Ag4Mg5Al (P4/mmm) was studied in vdW-DF-cx, where its electronic density of states near the Fermi level (within about 0.2 eV) equals 0.289 states/eV per atom.
Sc2AlB2N5 (R3m) (at 1.5 GPa) was studied in DFT (LDA), where its electronic density of states near the Fermi level (within about 0.2 eV) equals 0.420 states/eV per atom.
Within revTPSS, Ti5Al (P-62m, No. 189) is found to have an electronic density of states near the Fermi level (within about 0.2 eV) of 0.840 states/eV per atom.
Within WC, Sn (R-3m) is found to have an electronic density of states near the Fermi level (within about 0.2 eV) of 0.539 states/eV per atom and an avg. Fermi velocity v_F of 12.76 10⁵ m/s.
Within DFT (r2SCAN), HfMnRhFe (F-43m, No. 216) is found to have an electronic density of states near the Fermi level (within about 0.2 eV) of 0.985 states/eV per atom, an avg. Fermi velocity v_F of 2.351 10⁵ m/s, a spin polarization near the Fermi level of -68.49 % and a max. atomic spin moment m_s of 3.680 μB.
Within DFT (r2SCAN), Ti4FeCu3 (P4/mmm) (remark: doubtful) is found to have an electronic density of states near the Fermi level (within about 0.2 eV) of 0.812 states/eV per atom, a spin polarization near the Fermi level of -4.34 %, a polycrystalline shear modulus in the Voigt-Reuss-Hill approximation of 43.23 GPa, a polycrystalline Young's modulus (Hill) of 117.4 GPa, a single-crystal elastic constant C11 of 179.5 GPa and a single-crystal elastic constant C12 of 115.6 GPa.
Within DFT (r2SCAN), Fe3Ir (P63/mmc, No. 194) ((0001)-plane biaxial strain: +3%, cell clamped out of plane) is found to have an electronic density of states near the Fermi level (within about 0.2 eV) of 1.327 states/eV per atom and a ⟨σ_∥⟩ (tension positive) of 19.99 GPa.
face-centered cubic Pd (biaxially strained by +1.5% in the (111) plane) was studied in DFT (r2SCAN), where its electronic density of states near the Fermi level (within about 0.2 eV) equals 2.159 states/eV per atom, its avg. Fermi velocity v_F equals 2.907 10⁵ m/s, its elastic strain energy equals 4.813 meV/atom and its ⟨σ_∥⟩ (tension positive) equals 3.445 GPa.